Crystal; Symmetry; Case; Method; Remark; Result
zinc-blende GaAs; F-43m; silicon–magnesium defect pair (Si_Ga–Mg_Ga), charge 0, Cs symmetry, local vibrational mode: the 4th highest of 6; r2SCAN; -; "KE(defect Mg)/KE(mode) 0.76; KE(As)/KE(mode) for As at 2.52 Å from defect Mg (higher ratio of 2 such atoms) 0.12; mode kinetic energy fraction on As at 2.52 Å from the defect Mg atom (lower value of 2 such neighbors) 0.11; angle of the mode eigenvector to a ⟨110⟩ axis at the defect's magnesium atom 0 °"
wurtzite GaN; P63mc; beryllium–manganese defect pair (Be_i–Mn_Ga), charge +1, Cs symmetry, local vibrational mode: the 2nd highest of 7; r2SCAN; -; "KE(defect Be)/KE(mode) 0.47; KE(N)/KE(mode) for N at 1.66 Å from defect Be (higher ratio of 2 such atoms) 0.14; mode kinetic energy fraction on N at 1.66 Å from the defect Be atom (lower value of 2 such neighbors) 0.13; fractional contribution to the kinetic energy of the mode from one nitrogen atom located 1.73 Å from the defect beryllium 0.02; angle between the c axis and the displacement of the defect Be atom 88 °"
monoclinic ZrO2; P21/c; Ge on Zr's site next to interstitial O, charge 0, at a 4-fold site of O, C1 symmetry, local vibrational mode: the only one, mainly a stretch of O-O; r2SCAN; the structure may be metastable in r2SCAN; "normalised kinetic energy distribution (KED) weight in the mode for a neighbouring O atom 1.43 Å away from the defect's O 0.54; KE(defect O)/KE(mode) 0.45"
wurtzite AlN; -; aluminum self-interstitial (Al_i), charge +3, Cs symmetry, local vibrational mode: the highest of 2, mostly of atoms other than the defect's Al; r2SCAN; may lie within the host's longitudinal optical band; "fraction of the mode's kinetic energy on a nearby N atom (larger contribution of 2 such atoms) 0.36; normalised kinetic energy distribution (KED) weight in the mode for a neighbouring Al atom 2.44 Å away from the defect's Al 0.15; fractional contribution to the kinetic energy of the mode from one nitrogen atom located 1.82 Å from the defect aluminum 0.10; mode kinetic energy fraction on the smaller contributor of 2 nearby N atoms 0.07; E_kin(atom)/E_kin(mode) for Al at 2.40 Å from the defect Al (larger ratio of 2 such atoms) 0.04; KE(defect Al)/KE(mode) 0.03"